Simulation summary

According to r²SCAN, intermetallic W8Cr in I4/mmm, #139 has a formation energy of 0.06 eV/atom.

At the PBEsol level, SrBi2HfSO5 in P1 shows a formation energy of -2.12 eV/atom.

According to PBEsol, Ba4AuPTeS in Pm, #6 has a formation energy of -1.32 eV/atom.

According to MACE-MPA-0 (machine-learned potential), NbV7Pd in Imm2 has a formation energy of -0.05 eV/atom.

At the PBEsol level, intermetallic LaCdIn2Al4 in P4/mmm, #123 shows a formation energy of -0.09 eV/atom.

At the BEEF-vdW level, LaCdInGaAl4 in P4mm, #99 shows a formation energy of -0.08 eV/atom.

At the HSE06 level, GaSiO3 in P-31m, #162 shows a formation energy of -2.21 eV/atom.

According to LDA, TiC2O6 in P2_1/c, #14 (remark: doubtful: it includes the strain energy of another functional's geometry) has a formation energy of -2.13 eV/atom.

According to PET-OMat-S (machine-learned potential), Mg8Ru4AlIn3 in Imm2 has a formation energy of -0.07 eV/atom.

According to rVV10, Bi2Ge3O9 in P6_3/m, #176 has a formation energy of -1.62 eV/atom.

At the r²SCAN level, InGa3N3As in Cm shows a formation energy of -0.14 eV/atom.

At the PET-MAD-S 1.6 (machine-learned potential) level, V3SiGe5 in C2 shows a formation energy of -0.16 eV/atom.